- ordered Ta0.5Nb0.5Co5 [#12]: PBEsol+SOC (remark: doubtful: it includes the strain energy of another functional's geometry) energy of mixing from TaCo5 and NbCo5 in the Cmmm structure 0.121 meV/atom